With evGW0@r2SCAN, we obtain for MgPbSSe [P-6m2] a computed largest gap near E_F of 1.138 eV and a computed E_LUMO − E_HOMO of 1.138 eV.
Calculations on K2ScBiTe4 [P2/m] with HSE yield a computed largest gap near E_F of 2.114 eV and a computed E_LUMO − E_HOMO of 2.114 eV.